formula  symmetry  case  method  remark  result
HZO (HfZrO4)  No. 7  Y at the Zr position neighboring F at the O position, polar orthorhombic phase, Hf and Zr in alternate (001) planes, charge -2, on the O site with 2 Zr at 2.04 to 2.16 Å and 1 Hf at 2.13 Å, atom: Y with 1 F at 2.19 Å and 6 O at 2.21 to 2.41 Å, part of the defect  DFT (r2SCAN)  -  Bader charge of Y (ground state) 2.23 e
sapphire (aluminum oxide)  -  Mg at the Al position neighboring C at the Al position, charge +3, spin 3/2, about C1 symmetry, nucleus: O with 4 Al at 1.88 to 2.07 Å, 4.46 Å from the atom with the most spin  hybrid DFT (HSE06)  the ground state is unsure  net p spin on the atom (in its PAW sphere) 0.200 electrons